{"compound": "LaN", "space_group": "F4̄3m, #216", "method": "r2SCAN shifted to the HSE06 gap", "zero-frequency electronic refractive index": 2.61, "electronic dielectric constant": 6.81, "refractive index at 589 nm": 2.84, "lowest photon energy with direct absorption coefficient α_dir ≥ 1 μm⁻¹ [eV]": 3.20, "calculated absorption onset energy minus bandgap [eV]": 1.03, "lowest photon energy with direct absorption coefficient α_dir ≥ 10 μm⁻¹ [eV]": 3.27}
{"compound": "Li₄PdCrO₆", "space_group": "C2, #5", "method": "r2SCAN shifted to the HSE06 gap", "zero-frequency electronic refractive index": 2.32, "electronic dielectric constant": 5.40, "refractive index at 589 nm": 2.51, "birefringence Δn at long wavelengths": 0.314, "refractive-index anisotropy at 589 nm": 0.484, "lowest photon energy with direct absorption coefficient α_dir ≥ 1 μm⁻¹ [eV]": 2.44}
{"compound": "Cs2NaAmF6", "space_group": "Fm-3m", "method": "r2SCAN shifted to the HSE06 gap", "zero-frequency electronic refractive index": 1.50, "electronic dielectric constant": 2.24, "refractive index at 589 nm": 1.51, "constringence": 87, "lowest photon energy with direct absorption coefficient α_dir ≥ 1 μm⁻¹ [eV]": 3.70, "calculated absorption onset energy minus bandgap [eV]": 0.06}
{"compound": "C2H8N4O3", "space_group": "P21/c", "method": "r2SCAN+rVV10 shifted to the HSE06 gap", "zero-frequency electronic refractive index": 1.59, "electronic dielectric constant": 2.54, "refractive index at 589 nm": 1.61, "birefringence Δn at long wavelengths": 0.130, "refractive-index anisotropy at 589 nm": 0.137, "constringence": 55}
{"compound": "Na5At4Cl", "space_group": "I4/mmm", "method": "r2SCAN shifted to the HSE06 gap + SOC", "zero-frequency electronic refractive index": 1.95, "electronic dielectric constant": 3.80, "refractive index at 589 nm": 2.05, "birefringence Δn at long wavelengths": 0.008, "refractive-index anisotropy at 589 nm": 0.012, "lowest photon energy with direct absorption coefficient α_dir ≥ 1 μm⁻¹ [eV]": 2.75}
{"compound": "C₂₆H₄₀FeN₂O₂", "space_group": "P1̄, #2", "method": "r2SCAN+rVV10 shifted to the HSE06 gap", "zero-frequency electronic refractive index": 1.67, "electronic dielectric constant": 2.78, "refractive index at 589 nm": 1.69, "birefringence Δn at long wavelengths": 0.096, "refractive-index anisotropy at 589 nm": 0.108, "constringence": 51}
{"compound": "CsNa₂LiF₄", "space_group": "Cmcm, #63", "method": "r2SCAN shifted to the HSE06 gap", "zero-frequency electronic refractive index": 1.43, "electronic dielectric constant": 2.05, "refractive index at 589 nm": 1.44, "birefringence Δn at long wavelengths": 0.012, "refractive-index anisotropy at 589 nm": 0.012, "constringence": 86}
{"compound": "TlBiP2Se6", "space_group": "P21/c", "method": "r2SCAN shifted to the HSE06 gap + SOC", "zero-frequency electronic refractive index": 3.17, "electronic dielectric constant": 10.0, "refractive index at 589 nm": 3.86, "birefringence Δn at long wavelengths": 0.105, "refractive-index anisotropy at 589 nm": 0.278, "lowest photon energy with direct absorption coefficient α_dir ≥ 1 μm⁻¹ [eV]": 1.58}
{"compound": "Li₆Po₂Se", "space_group": "I4/mmm, #139", "method": "r2SCAN shifted to the HSE06 gap + SOC", "zero-frequency electronic refractive index": 2.28, "electronic dielectric constant": 5.18, "refractive index at 589 nm": 2.47, "birefringence Δn at long wavelengths": 0.026, "refractive-index anisotropy at 589 nm": 0.034, "lowest photon energy with direct absorption coefficient α_dir ≥ 1 μm⁻¹ [eV]": 2.37}
{"compound": "K₂SrMgBr₆", "space_group": "P2₁/c, #14", "method": "r2SCAN+rVV10 shifted to the HSE06 gap", "zero-frequency electronic refractive index": 1.74, "electronic dielectric constant": 3.02, "refractive index at 589 nm": 1.77, "birefringence Δn at long wavelengths": 0.004, "refractive-index anisotropy at 589 nm": 0.004, "constringence": 36}
{"compound": "C₂₀H₂₀AgF₆N₄P", "space_group": "I4̄, #82", "method": "r2SCAN+rVV10 shifted to the HSE06 gap", "zero-frequency electronic refractive index": 1.67, "electronic dielectric constant": 2.78, "refractive index at 589 nm": 1.70, "birefringence Δn at long wavelengths": 0.008, "refractive-index anisotropy at 589 nm": 0.009, "constringence": 30}
{"compound": "fergusonite YNbO₄", "method": "r2SCAN shifted to the HSE06 gap", "zero-frequency electronic refractive index": 2.09, "electronic dielectric constant": 4.38, "refractive index at 589 nm": 2.14, "birefringence Δn at long wavelengths": 0.108, "refractive-index anisotropy at 589 nm": 0.118, "constringence": 36}
{"compound": "Co₃TeO₆", "space_group": "R3, #146", "method": "r2SCAN+U shifted to the HSE06 gap", "zero-frequency electronic refractive index": 2.06, "electronic dielectric constant": 4.23, "refractive index at 589 nm": 2.12, "birefringence Δn at long wavelengths": 0.045, "refractive-index anisotropy at 589 nm": 0.050, "lowest photon energy with direct absorption coefficient α_dir ≥ 1 μm⁻¹ [eV]": 3.35}
{"compound": "Na₂TlLaCl₆", "space_group": "R3, #146", "method": "r2SCAN+rVV10 shifted to the HSE06 gap", "zero-frequency electronic refractive index": 1.73, "electronic dielectric constant": 2.98, "refractive index at 589 nm": 1.76, "birefringence Δn at long wavelengths": 0.018, "refractive-index anisotropy at 589 nm": 0.019, "constringence": 36}
{"compound": "RbH₃Cl₄", "space_group": "R3̄c, #167", "method": "r2SCAN shifted to the HSE06 gap", "zero-frequency electronic refractive index": 1.57, "electronic dielectric constant": 2.47, "refractive index at 589 nm": 1.59, "birefringence Δn at long wavelengths": 0.116, "refractive-index anisotropy at 589 nm": 0.123, "constringence": 49}
{"compound": "Ra3Sc2O5F2", "space_group": "I4/mmm", "method": "r2SCAN shifted to the HSE06 gap", "zero-frequency electronic refractive index": 1.91, "electronic dielectric constant": 3.64, "refractive index at 589 nm": 1.94, "birefringence Δn at long wavelengths": 0.017, "refractive-index anisotropy at 589 nm": 0.020, "constringence": 39}